DFT results

Compound & Symmetry & Case & Method & Remark & Result \\
\hline
LaHf2Pd9 & P4/mmm, #123 & neutral antisite La on the Pd sublattice (site 3 of 4), 24-atom cell & DFT-PBEsol & - & DOS near EF (about ±0.4 eV) 0.397 states/eV per atom \\
TiHf2C2N & P3m1, #156 & P on the C site (next to 3 Hf and 3 Ti), 1 in 8 & DFT-PBEsol & - & DOS near EF (about ±0.4 eV) 0.283 states/eV per atom \\
Pt7In3 & P-1, #2 & Ni on the Pt site (site 1 of 4), 1 in 21 & optPBE-vdW & - & DOS near EF (about ±0.4 eV) 0.564 states/eV per atom \\
TiVAl2 & P4/mmm, #123 & neutral missing vanadium atom, 36-atom cell & rMS-RPBEl & - & DOS near EF (about ±0.4 eV) 0.721 states/eV per atom \\
Ca2MgPt4Sn3 & P-4m2, #115 & neutral antisite Sn on the Pt sublattice (site 2 of 3), 30-atom cell & DFT-r2SCAN & - & DOS near EF (about ±0.4 eV) 0.433 states/eV per atom \\
Sn4S3SeTe4 & Cm & neutral Sn vacancy (site 3 of 3), 48-atom cell & OFR2 & - & DOS near EF (about ±0.4 eV) 0.329 states/eV per atom \\
ZrTiSb2 & P21 & neutral Zr vacancy, 32-atom cell & DFT-HSE06 & - & DOS near EF (about ±0.4 eV) 0.458 states/eV per atom \\
Hf4InTe8 & R-3m & - & DFT (LDA) & - & DOS near EF (about ±0.4 eV) 0.373 states/eV per atom \\
BaRhIrSn2 & I-4m2, #119 & - & r2SCAN+D3(BJ)-ATM & - & DOS near EF (about ±0.4 eV) 0.415 states/eV per atom \\
YFe2O4 & P2/m, #10 & Co on the Fe site, 1 in 8 & DFT-PBEsol & - & DOS near EF (about ±0.4 eV) 0.473 states/eV per atom; electron spin polarization in an energy window around EF 3.80 %; net μ_spin per cell 1.009 μ_B; largest on-site spin moment 3.454 μ_B \\
La2Pd4As3P & P-4m2 & - & r2SCAN+D3(BJ)-ATM & - & DOS near EF (about ±0.4 eV) 0.351 states/eV per atom \\
HfMn4Ga & F-43m & neutral Hf vacancy, 24-atom cell & DFT-HSE06 & - & DOS near EF (about ±0.4 eV) 0.364 states/eV per atom; electron spin polarization in an energy window around EF 1.12 %; net μ_spin per cell 53.85 μ_B; largest on-site spin moment 3.569 μ_B \\
LaNb2Al4 & I4/mmm, #139 & neutral missing La atom, 28-atom cell & HISS & - & DOS near EF (about ±0.4 eV) 0.510 states/eV per atom \\
Zr5Sn3P & P63/mcm & As substituting for P, 1 in 4 & HISS & - & DOS near EF (about ±0.4 eV) 0.383 states/eV per atom \\
HfTi4C2N3 & I4mm, #107 & Nb on the Hf site, 1 in 5 & DFT-r2SCAN & - & DOS near EF (about ±0.4 eV) 0.327 states/eV per atom \\
NbRh & P2/m, #10 & Pt on the Rh site (site 2 of 2), 1 in 12 & DFT-r2SCAN & - & DOS near EF (about ±0.4 eV) 0.899 states/eV per atom \\
Ag6Al5 & Cm, #8 & Pb on the Al site (next to 4 Ag and 8 Al), 1 in 15 & r2SCAN-L & - & DOS near EF (about ±0.4 eV) 0.323 states/eV per atom \\
W4C3Si & P63/mmc, #194 & - & mBEEF & - & DOS near EF (about ±0.4 eV) 0.470 states/eV per atom \\
Zr4AuC2As & P-6m2, #187 & Ta on the Zr site (site 2 of 2), 1 in 16 & DFT-r2SCAN & - & DOS near EF (about ±0.4 eV) 0.489 states/eV per atom \\
Y4Pd3Cu & Pmm2 & La substituting for Y (next to 7 Pd), 1 in 16 & DFT-r2SCAN & - & DOS near EF (about ±0.4 eV) 0.649 states/eV per atom \\
MgAgF4 & P21/c, #14 & neutral antisite Mg on the Ag sublattice, 24-atom cell & DFT-PBEsol & - & DOS near EF (about ±0.4 eV) 0.363 states/eV per atom \\
CaIr4Zn8 & I4/mmm, #139 & - & DFT-HSE06 & - & DOS near EF (about ±0.4 eV) 0.267 states/eV per atom \\
ordered Hf0.5Ti0.5Al & P4/mmm, #123 & Na on the Hf site, 1 in 8 & r2SCAN+SOC & - & DOS near EF (about ±0.4 eV) 0.734 states/eV per atom \\
Nb12InSb3 & Pmmm, #47 & neutral missing Nb atom (site 3 of 5), 32-atom cell & DFT-HSE06 & doubtful: the average over energy may be far from the value at the Fermi level itself, and can even change the other way & DOS near EF (about ±0.4 eV) 0.602 states/eV per atom \\